DFT results

DFT (LDA) run on AlBNP in P-6m2 finished: bulk elastic modulus = 82 GPa
DFT-PBE run on AlScAs2 in P3m1 finished: bulk elastic modulus = 58 GPa
GFN1-xTB (tight binding) run on Sn2Ge5C in P3m1 finished: bulk elastic modulus = 74 GPa
DFT-PBEsol run on InBa2SbO6 in P4/mmm finished: bulk elastic modulus = 134 GPa
PET-MAD-S 1.6 (machine-learned potential) run on CuLuPF in R3m finished: bulk elastic modulus = 106 GPa
PET-OMat-S (machine-learned potential) run on MoV4NbC6 in P-6m2 finished: bulk elastic modulus = 309 GPa
SevenNet-0 (machine-learned potential) run on YCd3 in Fm-3m finished: bulk elastic modulus = 54 GPa
DFT (r2SCAN) run on YSc2InN4 in P2/m finished: bulk elastic modulus = 190 GPa
PET-MAD-S 1.6 (machine-learned potential) run on ordered Ge0.5Si0.5C in P6_3mc, at the lattice parameters of SnSiC2 finished: bulk elastic modulus = 96 GPa
MACE-MPA-0 (machine-learned potential) run on Pt6Ge2Si in P-6 finished: bulk elastic modulus = 190 GPa
GFN1-xTB (tight binding) run on Al3PAs2 in Cc finished: bulk elastic modulus = 69 GPa
DFT-PBE run on Al2RhOs in Fm-3m finished: bulk elastic modulus = 220 GPa
MACE-MPA-0 (machine-learned potential) run on ordered PtS1.25Se0.75 in Cm finished: bulk elastic modulus = 56 GPa
PET-OMat-S (machine-learned potential) run on Hf6VSiC4 in P-6m2 finished: bulk elastic modulus = 160 GPa
PW91 run on SnPbSe2 in P4/mmm finished: bulk elastic modulus = 50 GPa
EAM (force field) run on hcp Fe in P63/mmc finished: bulk elastic modulus = 102 GPa [measured: Fe (Im-3m): bulk modulus = 168.3 GPa (isothermal)]
MACE-MPA-0 (machine-learned potential) run on MgZn4O8 in F-43m finished: bulk elastic modulus = 67 GPa
DFT-PBE run on GaHg2Ni3 in P4/mmm finished: bulk elastic modulus = 126 GPa
WC run on Li3As in P6_3/mmc, at the lattice parameters of Li3P finished: bulk elastic modulus = 48 GPa
PET-OMat-S (machine-learned potential) run on ordered HgS0.2Te0.8 in I4/mmm finished: bulk elastic modulus = 42 GPa
PET-OMAD-S (machine-learned potential) run on Re3As2S3 in P-62m finished: bulk elastic modulus = 174 GPa
MACE-MPA-0 (machine-learned potential) run on AlIn5P6 in Cm finished: bulk elastic modulus = 73 GPa
PET-OMat-S (machine-learned potential) run on ordered AlAs0.25Sb0.75 in P-43m finished: bulk elastic modulus = 52 GPa
MACE-MPA-0 (machine-learned potential) run on WHfO4 in P4/mmm finished: bulk elastic modulus = 276 GPa